Calculated properties

Q: What does HSE06-D3(BJ) on r2SCAN+rVV10 geometries give for one Se atom on freestanding graphene with a 21.8° 5-7 tilt boundary (remark: r2SCAN+rVV10 missed the one such barrier measured; bonds of the sheet break open; the atom probably desorbs more easily than it passes; partly strain, at r2SCAN+rVV10's lattice constant)?
A: The barrier to cross the sheet from the site where it first adsorbs is 7.25 eV.

Q: What does HSE06+rVV10 on r2SCAN+rVV10 geometries give for one V atom on a free-standing octahedral (1T) TiS2 monolayer missing one S atom from its upper face (remark: not checked against measurements; a trap on the path costs more to leave; assumes that the spin changes freely)?
A: The Ea for penetration of the sheet from above, from the landing site is 1.33 eV and the Eb(bottom→top) through the sheet, referenced to the landing site is 1.85 eV.

Q: What does rev-vdW-DF2 on r2SCAN+rVV10 geometries give for one F atom on free-standing graphene with a divacancy whose 4 rim atoms each carry one H (remark: r2SCAN+rVV10 missed the one such barrier measured; the highest hop lies on one face, not in the crossing; partly strain, at r2SCAN+rVV10's lattice constant)?
A: The barrier to cross the sheet from the site where it first adsorbs is 1.70 eV, the relative energy ΔE at the permeation TS (vs. free atom) is -1.09 eV, the relative energy at the transition state for passing through the sheet (reference ½ F2) is 0.09 eV and the ETS for crossing the sheet vs an adatom on the pristine sheet is 0.80 eV.

Task: estimate the RPBE on r2SCAN+rVV10 geometries result for Zr adatom on free-standing 1L 1H-MoTe2 with one V_Mo point defect (remark: not checked against measurements; a trap on the path costs more to leave; leaving the opening costs more).
Answer: activation energy for penetration of the sheet from the site where it lands 0.65 eV

Q: What does RPBE on r2SCAN+rVV10 geometries give for lone scandium adatom on suspended monolayer 1H-WSe2 with one W and three of its coordinating Se atoms missing, cut from the upper surface (remark: not checked against measurements; leaving the opening costs more)?
A: The Ea for penetration of the sheet from above, from the landing site is 0.44 eV and the Eb(bottom→top) through the sheet, referenced to the landing site is 0.08 eV.

Q: What does rev-vdW-DF2 on r2SCAN+rVV10 geometries give for single Pb adatom on a free-standing pristine 1H-MoSe2 monolayer (remark: not checked against measurements; assumes that the spin changes freely)?
A: The activation energy for penetration of the sheet from the site where it lands is 5.38 eV.

Q: What does rev-vdW-DF2 on r2SCAN+rVV10 geometries give for single calcium atom on free-standing monolayer 1H-MoS2 with O in place of both S atoms of one column (remark: not checked against measurements; assumes that the spin changes freely)?
A: The activation energy for penetration of the sheet from the site where it lands is 5.46 eV.

Task: estimate the rev-vdW-DF2 on r2SCAN+rVV10 geometries result for one cadmium atom on an unsupported, defect-free monolayer of 1T-TiS2 (remark: not checked against measurements).
Answer: activation energy for penetration of the sheet from the site where it lands 3.13 eV

Q: What does HSE06+rVV10 on r2SCAN+rVV10 geometries give for single Ca atom on S-deficient freestanding monolayer 1H-WS2, two neighbouring S atoms removed from the top surface (remark: not checked against measurements)?
A: The Ea for penetration of the sheet from above, from the landing site is 7.21 eV and the Eb(bottom→top) through the sheet, referenced to the landing site is 7.49 eV.

Task: estimate the HSE06+rVV10 on r2SCAN+rVV10 geometries result for one calcium atom on an unsupported, defect-free monolayer of 1T-ZrS2 (remark: not checked against measurements; may not be converged; assumes that the spin changes freely).
Answer: activation energy for penetration of the sheet from the site where it lands 4.76 eV

Q: What does RPBE on rev-vdW-DF2 geometries give for one Re atom on suspended single-layer 1H-TaS2 with one O substituting for S on the upper side (remark: not checked against measurements)?
A: The Ea for penetration of the sheet from above, from the landing site is 3.05 eV and the Eb(bottom→top) through the sheet, referenced to the landing site is 3.55 eV.

Task: estimate the HSE06+rVV10 on r2SCAN+rVV10 geometries result for one Cd atom on a free-standing octahedral (1T) HfSe2 monolayer missing one Se atom from its upper face (remark: not checked against measurements; assumes that the spin changes freely).
Answer: Ea for penetration of the sheet from above, from the landing site 2.88 eV and Eb(bottom→top) through the sheet, referenced to the landing site 1.76 eV